Computed values

Within r2SCAN+rVV10, a polar Pca2_1 Hf0.5Zr0.5O2(111) slab between the (0001) faces of two ruthenium electrodes shorted together (6 cation planes thick, ordered alloy, hcp Ru strained to fit the film, abrupt single-domain model, polarization counted from cubic fluorite, with 1 O removed for each outermost cation at its top interface, polarized away from the top interface, planes counted from the interface that the polarization points away from) (remark: not checked against measurements) is found to have an average Bader charge of the cations in cation plane 1 of 2.13 e, an average Bader charge of the cations in cation plane 2 of 2.67 e, an average Bader charge of the cations in cation plane 3 of 2.67 e, an average Bader charge of the cations in cation plane 4 of 2.67 e, an average Bader charge of the cations in cation plane 5 of 2.67 e and an average Bader charge of the cations in cation plane 6 of 2.51 e.
Within transition-state theory on HSE06-D3(BJ)//r2SCAN+rVV10, MoO2Cl2 adsorbed on a full inhibitor layer of phenol (bound by phenol → C6H5O* + H*; 1.7 per nm²) on amorphous Si3N4 with 4.3 NH2 and 4.3 NH per nm² (1.16 nm² cell) (remark: not checked against measurements; one patch of a glass that a learned potential made; the slab has a lower form; with estimated vibrations) is found to have a molecular desorption activation energy from the local Arrhenius slope at 400 °C of 1.56 eV, a common logarithm of k_des in s⁻¹ for the molecularly adsorbed species leaving intact at 250 °C of 2.4, a common logarithm of k_des in s⁻¹ for the molecularly adsorbed species leaving intact at 400 °C of 5.8 and a common logarithm of k_des in s⁻¹ for the molecularly adsorbed species leaving intact at 550 °C of 7.9.
Within HSE06 + Boltzmann transport with a constant relaxation time, Bi5TiLa3 (space group No. 193) (r2SCAN structure) (remark: the same calculation in r2SCAN missed its lab check on Hall coefficients for a constant mean free path; without dispersion, so weakly bound layers or chains may lie too far apart; the mean Hall coefficient's sign depends on the scattering that is assumed; so anisotropic that a polycrystal's value can lie far from the mean) is found to have an ordinary low-field Hall coefficient RH for B ∥ a at 295 K (negative for electrons) of 10.5 ×10⁻¹⁰ m³/C, an ordinary weak-field Hall coefficient at 295 K with the field along the c axis (negative for electron-like carriers) of -5.13 ×10⁻¹⁰ m³/C and an orientationally averaged weak-field ordinary Hall coefficient at 295 K of 5.31 ×10⁻¹⁰ m³/C.
Within HSE06 on r2SCAN geometries, N-substituted SiGe (F-43m, 3.7% N occupancy on the Si site, 8.7×10²⁰ cm⁻³) (ordered alloy, periodic array of neutral dopants, at the undoped r2SCAN lattice, no spin-orbit coupling) (remark: not checked against measurements) is found to have a theoretical forbidden energy gap of the dopant-free host of 1.100 eV and a theoretical shift in bandgap energy from the undoped to the doped crystal (host-like band edges) of 0.034 eV.
Interstitial Co in monoclinic HfO2 (space group P21/c) (charge +3, spin 1, about Ci symmetry, nucleus: Hf with 7 O at 2.02 to 2.22 Å and 1 Co at 2.59 Å, 2.59 Å from the atom with the most spin, mean of 2 alike) was studied in HSE06 (remark: hardly checked against measurements for such a metal; the isotropic part lacks core polarization), where its A_iso(¹⁷⁷Hf) equals -1.39 MHz and its ¹⁷⁷Hf anisotropic hyperfine parameter b (A∥ = a + 2b) equals 0.32 MHz.
the gas-phase protolysis SiCl4 + HI → SiCl3I + HCl was studied in transition-state theory with Eckart tunneling on ωB97M-V//ωB97X-D3(BJ) (remark: this method missed its lab check on rates), where its base-10 logarithm of the high-pressure-limit probability of reaction per collision at 100 °C equals -29.4, its base-10 logarithm of the high-pressure-limit probability of reaction per collision at 200 °C equals -23.9, its base-10 logarithm of the high-pressure-limit probability of reaction per collision at 300 °C equals -20.3 and its base-10 logarithm of the high-pressure-limit probability of reaction per collision at 400 °C equals -17.7.
The reaction O-H* + Zr(NEtMe)4 → O-Zr(NEtMe)3* + HNEtMe (first ligand exchange) on hydroxylated α-Al2O3(0001), with 15.3 bridging OH per nm² (1.37 nm² cell) was studied in transition-state theory on ωB97M-V//r2SCAN+rVV10 (remark: r2SCAN+rVV10 missed its lab check on barriers), where its base-10 logarithm of the rate constant (s⁻¹) at 100 °C, with the adsorbed state as the initial state equals 6.7, its base-10 logarithm of the rate constant (s⁻¹) at 200 °C, with the adsorbed state as the initial state equals 8.0, its base-10 logarithm of the rate constant (s⁻¹) at 300 °C, with the adsorbed state as the initial state equals 8.7 and its base-10 logarithm of the rate constant (s⁻¹) at 400 °C, with the adsorbed state as the initial state equals 9.3.
Within r2SCAN, F_i at the NiAl(110)/Ru(0001) CSL interface (most stable site, one solute atom per 0.93 nm², matched at 8:15 surface cells, rotated by 30°, Ru strained by -0.2% and -2.2%) (remark: an idealized interface, with no sites tried inside the Ru) is found to have a nearest Al neighbor distance of the F solute of 1.83 angstrom, a nearest Ni neighbor distance of the F solute of 1.99 angstrom, a q_Bader of the F solute of -1.00 e and an atomic volume of the F solute (Voronoi) of 10.0 Å^3.
Within r2SCAN-D4/SMD//B3LYP-D4, the aqueous cleavage of the Si-Si bond of Si(SiH3)(CH3)(OH)-SiH3 (a cluster model of silicon with carbon) by HF2⁻ (3 further explicit waters, etchant at 1 mol/L, associative path) (remark: this method missed its lab check) is found to have a Gibbs free energy of the reactant complex relative to the separated reactants at 25 °C of 13.2 kJ/mol, a G_rel of the 1st TS (forming Si–F bond, 25 °C, zero at separated reactants) of 59.0 kJ/mol, a ΔG for forming the first intermediate, an adduct, from the separate reactants at 25 °C of 48.4 kJ/mol, a free energy of the second transition state (Si–Si bond breaking) with respect to the isolated reactants at 25 °C of 66.4 kJ/mol, a ΔG(separated reactants → Int2) at 25 °C, with the bond cleaved and a new substituent on the central atom of 43.3 kJ/mol and a ΔG(separated reactants → TS3) at 25 °C with 3 H transfers in TS3 of 38.1 kJ/mol.
SiMe2(NMe2)2 adsorbed on bare Co(0001) (coverage 1.19 per nm², intact) was studied in r2SCAN+rVV10, where its surface preparation energy (distortion to the adsorption geometry) equals 0.34 eV, its molecular deformation energy on adsorption equals 0.64 eV, its interaction energy between the deformed adsorbate and the deformed surface equals -2.37 eV and its nonlocal correlation contribution to the adsorption energy (dispersion) equals -0.92 eV.
Within r2SCAN+rVV10, a Pca2_1 Hf0.5Zr0.5O2 (011) slab in vacuum (6 cation layers) (polar axis c, Hf and Zr in alternate planes, with 3 H2O taken up on each face and 1 × (H⁺ taken off on the positive face and H⁺ added on the negative face) per 37 Å² cell) (remark: not checked against measurements) is found to have an avg. O bond length (O CN = 3, negative polar face) of 2.11 angstrom, a ⟨q_Bader⟩ of O bound to 3 cations at the P− face of -1.31 e, an avg. OH–cation bond length (OH bound to 1 cation, negative polar face) of 2.07 angstrom, an average Bader charge of OH coordinated to 1 cation on the negatively polarized surface of -0.67 e, a mean length of the bonds from OH to its 2 coordinating metal ions at the negative polar termination of 2.21 angstrom and an average QTAIM charge of OH with 2 cation neighbors at the surface with negative polarization charge of -0.71 e.
La,Gd-codoped polar orthorhombic (Pca2_1) Hf0.5Zr0.5O2 with La on 3.12% and Gd on 3.12% of the cation sites and compensating vacancies on 1.56% of the O sites (stress-free, one quasi-random Hf15Zr15LaGdO63 cell, single domain, axis 1 the long one and 3 along the polarization as counted from fluorite) was studied in LDA (remark: not checked against measurements), where its C11 equals 391 GPa, its C22 equals 373 GPa, its C33 equals 365 GPa, its C23 equals 125 GPa, its C13 equals 128 GPa and its C12 equals 159 GPa.